Computed values

AgI3O8 in Pnc2, Ag vacancy, site 2a at 0 0 0 by r²SCAN with HSE06 band edges (remark: further charges may be stable) => no. of unpaired e⁻ (charge 0) 1, no. of unpaired e⁻ (charge -1) 0.00